Computed values

Formula & Space group & Case & Method & Remark & Result \\
\hline
rutile titania & - & at 7.5 gigapascals & PBE & - & volume strain ε_V -3.333 % \\
PrY7MnIn3 & P63mc & - & PBE & - & formation energy per atom -0.27 eV/atom \\
AgCrTe2 & P-3m1 & - & vdW-DF-cx & - & cell volume per atom 23.1 Å³/atom \\
SbFeO3 & P4mm & - & rev-vdW-DF2 & - & formation energy per atom -1.34 eV/atom \\
hafnium titanate & P21212 & -3% biaxial strain parallel to (001), zero out-of-plane strain & PBE & - & orientationally averaged effective hole mass (harmonic average) 1.125 m_e; average in-plane stress (tensile positive) -15.96 GPa \\
Hf3Si3N8 & R3 & - & PET-OMat-S (machine-learned potential) & - & formation energy per atom -1.21 eV/atom \\
2H-SiGe & - & - & r2SCAN & - & cell volume per atom 21.4 Å³/atom \\
VMoSe2 & P-3m1 & - & PBE & doubtful & cell volume per atom 16.3 Å³/atom \\